{"compound": "V2Mo2O11 (01-12)", "space_group": "R-3m, rhombohedral", "method": "r2SCAN+U", "remark": "perhaps lowered by a distortion", "surface energy γ [J/m2]": 0.1}
{"compound": "CaCu5-type LaNi5", "system": "double counting: fixed, kelvin: 600", "observed": "LaNi5 (Haucke compound, P6/mmm): band gap 0 eV (a metal, no gap)", "method": "r2SCAN+DMFT at 600 K with a fixed double counting, paramagnetic", "band gap of the paramagnetic state from DMFT [eV]": 0.0}
{"compound": "Rb4HgP2", "space_group": "R-3m, rhombohedral", "method": "HSE06", "calculated direct band gap [eV]": 1.54, "calculated Eg^SOC [eV]": 1.40}
{"compound": "Rb2Pb2Se3", "space_group": "P2_1/c, monoclinic", "method": "r2SCAN+rVV10", "heat of formation [eV/atom]": -0.9}